Computed values

r²SCAN+rVV10 on rescaled PBEsol geometries predicts that a kink in the [011]-oriented step on the (100) surface of nickel (Fm-3m) (derived from the unreconstructed high-index (11 -2 1) face with one kink every 7.3 Å and 9.0 Å wide terraces) (remark: this method missed its lab check) has an inverse linear density of thermal kinks estimated at 25 °C with no kink–kink interaction of 220 nm.

r²SCAN ΔSCF on r²SCAN+rVV10 geometries gives a surface Rh atom (bonded to 9 Rh, and to Ru of the adsorbate; level with the adsorbate-free surface's top heavy atom; one of 3 alike) beside reacted RuCp2 (split into C5H5Ru (on Rh) and C5H5 (on Rh)) on pristine rhodium (111) substrate (surface concentration Γ = 1.01 nm⁻²) (remark: its lab check passed, but had no case like this; other products may be lower) a binding energy of the Rh 3d5/2 photoemission line (zero at the Fermi level, calibrated using one measured line) of 307.05 eV, a binding energy offset of the rhodium 3d5/2 photoemission peak from the substrate's own peak of -0.17 eV, an initial-state term of ΔE_B(Rh 3d5/2) relative to the substrate line of -0.22 eV and a screening component of the substrate-referenced rhodium 3d5/2 binding-energy shift of 0.05 eV.

r²SCAN with a full core hole gives an O atom (neighbours Ga at 1.84 Å (which has 4 O), In at 2.07 Å (5 O), In at 2.15 Å (5 O)) in amorphous InGaZnO₄ with a low mass density of 5.53 g cm⁻³ (quenched structure 6, no defects, broadening of 1 eV, energy axis shifted so the ZnO peak matches experiment) (remark: such values missed their lab check; a learned potential made the glass) an O K-edge NEXAFS peak position (5th of 5) of 547.3 eV.

r²SCAN+rVV10 gives zinc blende AlN with Be on 8.33% of the cation sites and Ge on 8.33% of the cation sites (stress-free, one quasi-random Al40Be4Ge4N48 cell) an average effective coordination number of N of 4.0 and an average length of bonds to N of 1.879 Å.

r²SCAN on r²SCAN+rVV10 geometries gives a surface Ru atom (bonded to 9 Ru, and to C and Hf of the adsorbate; 0.1 Å above the adsorbate-free surface's top heavy atom; one of 2 alike) beside intact adsorbed HfCp2Me2 on bare Ru(0001) (coverage 0.99 per nm²) (remark: partly dissociated, with a bond stretched by over 18%) an initial-state Bader charge of Ru (no core hole) of -0.14 e, a QTAIM charge of Ru in the presence of the core hole, including the hole's charge of -0.40 e and a spread of the Ru 3d5/2 initial-state shifts across like atoms (highest minus lowest) of 0.14 eV.

rev-vdW-DF2 gives an ordered monolayer of the alkene C8H8 (C-H* + R-CH=CH2 → C-CH2CH2R*, R = phenyl) on diamond(111), with one H on each top C atom (4.56 molecules per nm², 2 per cell) (remark: this kind of calculation missed its lab check; such tilts were far too large) an average angle between the molecular tails and the surface normal of 21 °.

HSE06 gives the (W_Hf–v_O) defect complex in monoclinic hafnium(IV) oxide (P2₁/c) (O sublattice position coordinated by 3 Hf atoms, mean separation 2.08 Å, total spin magnetization 2 μB (charge state -2), 1 μB (charge state -3)) (remark: the spin is unsure; the host also self-traps holes; such energies were too low in their lab check) an E_em^vert (h⁺ capture, initial q = -3) of 4.23 eV.

DD-PBE0 on HSE06 geometries gives the (Al_Zr–Al_Zr) defect complex in hafnium zirconate (Pc) (polar orthorhombic phase, Hf and Zr in alternate (001) planes, charge -1, spin 1/2, about C1 symmetry, nucleus: Al with 5 O at 1.86 to 2.20 Å, part of the defect, 2.74 Å from the atom with the most spin) (remark: this charge is never the stable one) a quadrupole coupling constant C_Q(²⁷Al) of 6.78 MHz and a spin-up minus spin-down electron count in the atom's Voronoi cell of -0.001 electrons.

PBEsol on rescaled r²SCAN geometries predicts that one boron atom introduced into the amorphous Ti₆₀Ni₄₀ structure (in one cell, at the highest saddle of the easiest endless path, with nearby atoms Ni 1.96, Ni 2.10, Ti 2.18, Ti 2.26, Ti 2.28, Ti 2.44, Ti 2.51 Å away, without zero-point energy) (remark: not checked against measurements; a learned potential made the glass) has an E_a for permeation per atom, referenced to α-rhombohedral B of 0.33 eV and a diffusion energy barrier of 1.46 eV.

HISS gives the Nᵢ defect in alpha-aluminum(III) oxide (net spin moment: 1 μB for charge 0, 0 μB for charge -1, metastable defect configuration for charge -1) (remark: such values missed their lab check) a full width at half maximum of the emission band at 0 K for electron capture at charge 0 of 0.85 eV and a PL FWHM (0 K, hole capture, initial charge -1) of 0.83 eV.

rev-vdW-DF2 gives CH₃F on the Al-terminated (100) surface of NiAl (remark: this method missed its lab check) a surface binding energy of the adsorbate, E_b (negative if bound) of -0.40 eV and a formation energy referenced to gas-phase CH₄, HF and H₂ of 0.71 eV.

r²SCAN predicts that an O atom (bonded to 2 In, 1 Ga and 1 Zn; 3.32 Å from the defect) at an O vacancy (charge +2; the missing O was bonded to 1 In, 2 Ga and 1 Zn; nearest metals In at 2.0 Å, Ga at 2.0 Å, Zn at 2.2 Å, Ga at 2.4 Å and Ga at 3.4 Å) in amorphous 2:3:1 indium-gallium-zinc oxide (remark: such values missed their lab check; a learned potential made the glass; includes a lasting rearrangement of the glass; the sign means little, as η is near 1) has a NQCC C_Q for ¹⁷O of -2.07 MHz and an electric field gradient asymmetry parameter of 0.94.

r²SCAN gives an O atom (bonded to 3 In and 1 Ga; 3.33 Å from the defect) at interstitial H (charge +1; as a hydroxyl; nearest metals Ga at 2.5 Å, In at 2.7 Å, In at 2.8 Å, Ga at 3.1 Å and In at 3.1 Å) in amorphous indium gallium oxide with an atomic In:Ga ratio of 2:1 (remark: such values missed their lab check; a learned potential made the glass; includes a lasting rearrangement of the glass) a NQCC C_Q for ¹⁷O of 2.58 MHz and an electric field gradient asymmetry parameter of 0.35.

PBEsol on HSE06 geometries gives the (Cd_Ga–Fe_Ga) defect complex in gallium mononitride (charge -1, spin 5/2, about Cs symmetry, nucleus: N with 1 Fe at 1.90 Å, 2 Ga at 1.90 Å and 1 Cd at 2.19 Å, 1.9 Å from the atom with the most spin) a ¹⁴N isotropic hyperfine coupling constant of 5.47 MHz, a nitrogen-14 anisotropic hyperfine parameter (A∥ − a)/2 of 0.72 MHz, a C_Q(¹⁴N) of 0.60 MHz and a spin-up minus spin-down electron count in the atom's Voronoi cell of 0.267 electrons.

HSE06 gives the (Ga_As–Hᵢ) defect complex in gallium monoarsenide (charge 0, spin 1/2, about Cs symmetry, nucleus: H with 2 Ga at 1.66 to 1.69 Å, part of the defect, 1.69 Å from the atom with the most spin) a ¹H Fermi contact coupling of -8.57 MHz, a ¹H dipolar hyperfine coupling T (A∥ = a_iso + 2T) of 3.91 MHz, a spin-up minus spin-down electron count in the atom's Voronoi cell of 0.047 electrons, a s contribution to the site's PAW-sphere spin magnetisation of -0.002 electrons and a l = 1 component of the spin population in the atom's PAW sphere of 0.001 electrons.

HISS gives Ta on Al's site near the interface of amorphous Al2O3 on amorphous InGaZnO4 (0.4 Å into the amorphous Al2O3 from interface 2, at a site bonded to 4 O, Fermi level at the VBM of amorphous InGaZnO4, against bcc Ta and fcc Al) (remark: one site in one model; includes a wider rearrangement of the stack; not converged with the cell's size; a hybrid's energy for a metal is a doubtful reference; not checked against measurements) a formation energy (q = +2) of -6.11 eV.

HSE06 predicts that an H interstitial near the interface of fully strained Al₀.₅Ga₀.₅N on GaN(0001) (0.1 Å into the Al0.5Ga0.5N from interface 2, the N face, (000-1), of GaN against Al0.5Ga0.5N, bonded to 1 Ga + 1 N at charge +1, bonded to 2 Al + 1 Ga at charge -1) (remark: one site in one model; this method missed its lab check) has a Fermi-contact term A_iso for H-1, atom of highest spin density, q = 0 of 1179.8 MHz.

HSE06 gives the (Ga_Mg–Sc_Mg) defect complex in magnesium monoxide (charge +1, spin 1/2, about C2v symmetry, nucleus: Mg with 6 O at 2.08 to 2.11 Å, 4.13 Å from the atom with the most spin, mean of 2 alike) (remark: this charge is never the stable one) an e²qQ/h for ²⁵Mg of 0.62 MHz, a spin-up minus spin-down electron count in the atom's Voronoi cell of 0.007 electrons, a s contribution to the site's PAW-sphere spin magnetisation of 0.002 electrons and a l = 1 component of the spin population in the atom's PAW sphere of 0.001 electrons.

PBEsol on HSE06 geometries gives the (B_Si–Cl_C) defect complex in 4H-carborundum (4H polytype, charge +1, spin 1/2, on the hexagonal site of C and the quasi-cubic site of Si, about C1 symmetry, nucleus: Si with 4 C at 1.89 to 1.91 Å and 1 Si at 2.64 Å, 2.64 Å from the atom with the most spin) a spin-up minus spin-down electron count in the atom's Voronoi cell of 0.048 electrons.

DLPNO-CCSD(T)/CBS//B3LYP-D4 plus ωB97M-V/SMD solvation predicts that aqueous F⁻-assisted H₂O₂ oxidation of the Si-Si bond of SiH(SiH₃)(OH)-SiH₃, a cluster model for silicon (1 mol dm⁻³ preassociated etchant, 3 further water molecules treated explicitly, oxidation in more than one elementary step) (remark: this method missed its lab check) has a ΔG‡ at 25 °C (maximum rise in G from the reactants or any prior minimum) of 62.4 kJ mol⁻¹ and a log10 of the reaction rate per bond in 1/s from the Eyring equation at 25 °C with the preassociated etchant complex at 1 M of 1.9.

ωB97M-V//r²SCAN+rVV10 gives the etch reaction GaF3(s) + 3 CF3COOH(g) → Ga(CF3COO)3(g) + 3 HF(g) of crystalline GaF₃ (R-3c) (remark: only r2SCAN+rVV10 has a lab check's verdict) an energy change of the overall reaction per etched atom of 2.28 eV.

PBEsol on HSE06 geometries gives the (Hf_La–v_La) defect complex in A-type lanthanum sesquioxide (charge -1, spin 1/2, about C1 symmetry, nucleus: O with 1 O at 2.20 Å and 5 La at 2.50 to 2.86 Å, with the most spin) (remark: this charge is never the stable one; not fully relaxed) an isotropic ¹⁷O HFCC of -64.7 MHz, an axial component of the ¹⁷O hyperfine tensor, (A∥ − A_iso)/2 of -70.9 MHz, a ¹⁷O quadrupolar coupling constant C_Q of -6.71 MHz and a spin-up minus spin-down electron count in the atom's Voronoi cell of 0.473 electrons.

rev-vdW-DF2 gives the SiHCl₃* → SiHCl₂* + Cl* reaction on CO-precovered (6.2 CO/nm²) RuSi(110) of CsCl type with Ru/Si termination (0.97 nm² surface supercell) (remark: this method missed its lab check on clean surfaces' barriers; the surface itself rearranges; DFT didn't follow the whole path) a transition-state energy relative to the separately adsorbed products of 1.90 eV.

r²SCAN+rVV10 predicts that the band of the Si-Cl stretch of Cl bonded to Si (one mode per cell) at the reacting site after the step O-H* + SiMe3Cl → O-SiMe2Cl* + CH4 on α-cristobalite SiO₂(101) slab bearing 4.9 single silanols (≡Si-OH) per square nanometer of surface (1.6 nm² supercell) (remark: not checked against measurements; the product may have lower forms; less sure, as it couples to atoms that were held) has an IR intensity per cell with the field normal to the surface of 10 km/mol.

r²SCAN predicts that the (Ge_Zr–N_O) defect complex in monoclinic zirconium(IV) oxide (P2₁/c) (+1 charge state, on the oxygen site with 3 zirconium neighbors between 2.05 and 2.16 Å) has a q_Bader(Zr) for one atom 3.1 Å from the defect center of 2.65 e, an O Bader charge averaged over 2 atoms located 3.1 Å from the center of the defect of -1.33 e, a q_Bader(Zr) for one atom 3.3 Å from the defect center of 2.62 e, a q_Bader(O) for one atom 3.3 Å from the defect center of -1.35 e, an O Bader charge averaged over 2 atoms located 3.5 Å from the center of the defect of -1.35 e and a q_Bader(O) for one atom 3.6 Å from the defect center of -1.30 e.

HSE06 on r²SCAN geometries gives an O atom (bonded to 3 In and 1 Zn; 3.58 Å from the defect) at interstitial H (charge -1; as a hydroxyl; nearest metals In at 2.4 Å, In at 2.7 Å, In at 2.7 Å, In at 2.8 Å and Zn at 2.8 Å) in amorphous indium zinc oxide with an atomic In:Zn ratio of 2:1 (remark: such values missed their lab check; a learned potential made the glass; the structure isn't a minimum in HSE06; it may ionize in a larger cell; metals trap two of the electrons, and in HSE06 such forms are almost never as stable as charge +1) a NQCC C_Q for ¹⁷O of -3.04 MHz.

G0W0@ωB97X-D3(BJ)//ωB97X-D3(BJ) predicts that gaseous Pt(O2CH) (name: (formato)platinum) (remark: not checked against measurements) has an ionisation energy of occupied level 13, counted from the highest, degenerate levels grouped of 17.0 eV, an ionisation energy of occupied level 14, counted from the highest, degenerate levels grouped of 20.3 eV, an ionisation energy of occupied level 15, counted from the highest, degenerate levels grouped of 30.5 eV and an ionisation energy of occupied level 16, counted from the highest, degenerate levels grouped of 33.5 eV.

RPBE//r²SCAN+rVV10 gives the reaction CCl4(g) → CCl3* + Cl* (dissociative adsorption; CCl3 goes to the P atom and Cl to the In atom) at the two atoms of one dimer (bare In and bare P) on InP (001) (clean, 2x4 mixed-dimer reconstruction) (surface cell area 2.77 nm²) (remark: r2SCAN+rVV10 missed its lab check on barriers) an E_a (relative to the adsorbed state) of 0.22 eV, a ΔE‡ measured from the infinitely separated reactants of 0.34 eV, an energy barrier of the reverse step of 1.80 eV and an E_a,overall (largest energy increase from any state to a later one) of 0.34 eV.

ωB97M-V//ωB97X-D3(BJ) predicts that the gas-phase dissociative ionization e⁻ + La(NH2)(OEt)2 → La(OEt)2 + NH2⁺ + 2 e⁻ (remark: not checked against measurements) has an E_th (thermochemical, 0 K) of 15.05 eV.

LAK on r²SCAN geometries gives a Zn atom (bonded to 4 O; 3.87 Å from the defect) at an O vacancy holding two H (charge +2; as one H on metal and a hydroxyl; the missing O was bonded to 3 In and 1 Zn; nearest metals Zn at 1.9 Å, In at 2.1 Å, In at 2.2 Å, Ga at 3.7 Å and In at 3.8 Å) in amorphous 2:1:2 indium-gallium-zinc oxide (remark: such values missed their lab check; a learned potential made the glass; the sign means little, as η is near 1) a QCC C_Q for Zn-67 of 21.3 MHz.

r²SCAN+rVV10 predicts that a perovskite SrZrO₃ supercell of 8 formula units with 1 Sr replaced by La and another 1 by Li (configuration: lowest-energy found, stress: none, space group: Pm) (remark: not checked against measurements) has an effective CN of La atoms of 7.3, a maximum lanthanum offset with respect to its site in the ideal structure of 0.28 Å, a mean Li–X distance (X = bonded atom) of 2.152 Å, a smallest nearest-neighbor distance around Li of 2.084 Å, an effective CN of Li atoms of 3.7 and a maximum lithium offset with respect to its site in the ideal structure of 0.83 Å.

RPBE predicts that substitutional Sn on Si sites at the (011) twin boundary of MnP-type NiSi (area per solute atom of 0.66 nm²) (remark: not checked against measurements) has a min E_seg vs. substitutional solute in bulk NiSi (E_seg < 0: segregation favored) of -0.13 eV.